| Compound | Symmetry | Theory | Result | lab value |
|---|---|---|---|---|
| Ca2CdS3 | #164 | r2SCAN+rVV10 | mass density 3.66 g/cc; ΔE vs. competing phases 28 meV/atom; cohesive energy 4.39 eV/atom | - |
| FeNi3Al2 | #164 | r2SCAN meta-GGA | mass density 6.80 g/cc; ΔE vs. competing phases 24 meV/atom; cohesive energy 4.77 eV/atom; N(EF) 0.62 per eV per atom | - |
| Tl5Cd2F13 | #139 | r2SCAN meta-GGA | mass density 7.73 g/cc; ΔE vs. competing phases 40 meV/atom; cohesive energy 3.32 eV/atom | - |
| Ca2Eu2Bi2O | I4/mmm | r2SCAN+rVV10 | mass density 7.10 g/cc; ΔE vs. competing phases -20 meV/atom; cohesive energy 4.22 eV/atom; N(EF) 0.04 per eV per atom | - |
| Bi2MnSe4 (manganese bismuth selenide) | #12 | r2SCAN+rVV10 | mass density 7.09 g/cc; ΔE vs. competing phases 1 meV/atom; cohesive energy 3.34 eV/atom | - |
| Th2Ir3Si5 | #72 | r2SCAN meta-GGA | mass density 11.33 g/cc; ΔE vs. competing phases -45 meV/atom; cohesive energy 6.72 eV/atom; N(EF) 0.20 per eV per atom | - |
| Y4Pd3 | C2/m | r2SCAN meta-GGA | mass density 6.66 g/cc; ΔE vs. competing phases -2 meV/atom; cohesive energy 4.91 eV/atom; N(EF) 0.67 per eV per atom | - |
| Li2MgPb5 | #12 | r2SCAN meta-GGA | mass density 8.33 g/cc; ΔE vs. competing phases 61 meV/atom; cohesive energy 2.50 eV/atom; N(EF) 0.37 per eV per atom | - |
| MnNiGe | #189 | r2SCAN meta-GGA | mass density 7.78 g/cc; ΔE vs. competing phases -80 meV/atom; cohesive energy 4.25 eV/atom; N(EF) 0.49 per eV per atom | - |
| LaTl2 | Imma | r2SCAN meta-GGA | mass density 10.17 g/cc; ΔE vs. competing phases 69 meV/atom; cohesive energy 3.14 eV/atom; N(EF) 0.50 per eV per atom | - |
| Mn3Ni4Al | P4/mmm | r2SCAN meta-GGA | mass density 7.23 g/cc; ΔE vs. competing phases 20 meV/atom; cohesive energy 4.36 eV/atom; N(EF) 0.41 per eV per atom | - |
| Nb5Ni2Os11 | #65 | r2SCAN meta-GGA | mass density 16.85 g/cc; cohesive energy 7.40 eV/atom; N(EF) 0.85 per eV per atom | - |
| KInS2 | #166 | r2SCAN meta-GGA | mass density 3.77 g/cc; ΔE vs. competing phases 34 meV/atom; cohesive energy 3.42 eV/atom | - |
| CuCrSe2 (copper chromium diselenide) | #160 | r2SCAN meta-GGA | mass density 5.95 g/cc; ΔE vs. competing phases 37 meV/atom; cohesive energy 3.69 eV/atom | - |
| AgF3 (silver trifluoride) | #167 | r2SCAN meta-GGA | mass density 4.15 g/cc; ΔE vs. competing phases -37 meV/atom | - |
| Na2NiN | #164 | r2SCAN meta-GGA | mass density 3.20 g/cc; ΔE vs. competing phases 19 meV/atom; cohesive energy 3.06 eV/atom; N(EF) 0.26 per eV per atom | - |
| Ti4CBi2 | #51 | r2SCAN+rVV10 | mass density 8.22 g/cc; cohesive energy 4.95 eV/atom; N(EF) 0.73 per eV per atom | - |
| half-Heusler LiMgAs | - | r2SCAN meta-GGA | mass density 3.00 g/cc; ΔE vs. competing phases 325 meV/atom; cohesive energy 2.62 eV/atom | - |
| Rb2NaMnCl6 | #14 | r2SCAN+U | mass density 2.86 g/cc; ΔE vs. competing phases 15 meV/atom | - |
| HgAu2O2 | #92 | r2SCAN+rVV10 | mass density 12.96 g/cc; cohesive energy 2.98 eV/atom; N(EF) 0.06 per eV per atom | - |
| PdSnTe | #198 | r2SCAN+rVV10 | mass density 8.38 g/cc; ΔE vs. competing phases 27 meV/atom; cohesive energy 3.91 eV/atom; N(EF) 0.248 per eV per atom | - |
| HgSnF8 | P-1 | optB86b-vdW | mass density 5.45 g/cc; ΔE vs. competing phases 71 meV/atom | - |
| Mo3O5 | #15 | r2SCAN+U | mass density 6.25 g/cc; ΔE vs. competing phases 62 meV/atom | - |
| Heusler Ni2FeAl | - | DFT (PBEsol) | mass density 7.31 g/cc; N(EF) 0.99 per eV per atom | - |
| HgAuSF | #15 | r2SCAN+D4 | mass density 8.95 g/cc | - |
| YAsO3 | #62 | r2SCAN meta-GGA | mass density 5.09 g/cc; ΔE vs. competing phases 73 meV/atom; cohesive energy 5.69 eV/atom | - |
| K4Mn3F12 | #139 | r2SCAN+U | mass density 3.24 g/cc; ΔE vs. competing phases 30 meV/atom | - |
| MnFeF6 | #15 | r2SCAN+U | mass density 2.69 g/cc; ΔE vs. competing phases 43 meV/atom | - |
| CaNiSi2 | #63 | r2SCAN meta-GGA | mass density 3.86 g/cc; cohesive energy 4.63 eV/atom; N(EF) 0.39 per eV per atom | - |
| LuAlSe3 | #62 | r2SCAN+rVV10 | mass density 5.37 g/cc; ΔE vs. competing phases 20 meV/atom; cohesive energy 4.81 eV/atom | - |
| rhombohedral tin(II) telluride | - | optB86b-vdW | mass density 6.36 g/cc; ΔE vs. competing phases -60 meV/atom | SnTe (Fm-3m): density = 6.48 g/cm³ |
| NbVO2 | #65 | r2SCAN meta-GGA | mass density 6.39 g/cc; cohesive energy 6.39 eV/atom; N(EF) 0.56 per eV per atom | - |